| compound | space group | system | method | remark | conduction band minimum below the vacuum level [eV] |
|---|---|---|---|---|---|
| InGaSe2 | P-3m1 | nanosheet, 2L | PBE+D3(BJ) | doubtful | 4.7 |
| CdZnO2 (11-20) | P3m1 | 8.4 Å thick layer | HSE03 | - | 4.5 |